With PBE+D3(BJ), we obtain for a (11$\bar{2}$0) slab of ZnMg$_2$STe$_2$ (P3m1) (slab thickness = 6.5 Å) (remark: doubtful: it includes the strain energy of another functional's geometry) a surface energy σ of 0.4 J m-2. Calculations on a (10$\bar{1}$1) slab of Co$_6$ZrGe$_6$ (P6/mmm) (slab thickness = 11.5 Å) with DFT-r2SCAN (remark: doubtful: it includes the strain energy of another functional's geometry) yield a surface energy σ of 1.7 J m-2. With SevenNet-l3i5 (machine-learned potential), we obtain for a (001) slab of MgF$_2$ (Pa$\bar{3}$) (slab thickness = 4.9 Å) a surface energy σ of 0.7 J m-2. With DFT-PBE, we obtain for a (0001) slab of β-Ge$_3$N$_4$ (slab thickness = 4.7 Å) a surface energy σ of 2.0 J m-2. With PET-OMat-S (machine-learned potential), we obtain for a (100) slab of Ga$_5$NP$_3$As (Imm2) (slab thickness = 7.5 Å) a surface energy σ of 0.6 J m-2. With DFT-PBEsol, we obtain for a (110) slab of Cs$_3$BrI$_2$ (P4/mmm) (slab thickness = 9.4 Å) a surface energy σ of 0.1 J m-2. Calculations on a (010) slab of ordered In$_{0.5}$Al$_{0.5}$BSb$_2$ (Cm) (slab thickness = 8.1 Å) with DFT-r2SCAN (remark: doubtful: it includes the strain energy of another functional's geometry) yield a surface energy σ of 0.4 J m-2. With RPBE, we obtain for a (11$\bar{2}$0) slab of ordered Ga$_{0.5}$Al$_{0.5}$P (R3m) (slab thickness = 7.8 Å) a surface energy σ of 0.7 J m-2. Calculations on a (100) slab of MnNaSb (P4/nmm) (slab thickness = 8.7 Å) with DFT-PBEsol (remark: not the ground state) yield a surface energy σ of 0.6 J m-2. Calculations on a (10$\bar{1}$0) slab of hexagonal ZnTe (P6$_3$mc) (slab thickness = 3.8 Å) with DFT-PBE yield a surface energy σ of 0.2 J m-2. As measured, ZnTe (F-43m) has a surface energy of 0.56 J/m² ((110) face, fracture energy, fracture experiments). With EAM (force field), we obtain for a (010) slab of NiPtCoFe$_3$ (Amm2) (slab thickness = 5.6 Å) a surface energy σ of 2.1 J m-2. With rev-vdW-DF2, we obtain for the (100) surface of WPtPd (Imm2) (6.9 Å film) (remark: doubtful: it includes the strain energy of another functional's geometry) a surface energy σ of 2.9 J m-2.